crystal	symmetry	system	method	activation barrier for hopping [eV]
Al2MgO4 spinel	-	O vacancy migration, ion charge: -2, path: the easiest	r2SCAN on a learned potential's paths	1.05
Cu2MgS4Si	Pmn21	Cu vacancy migration, ion charge: 1, path: the easiest	r2SCAN on a learned potential's paths	0.85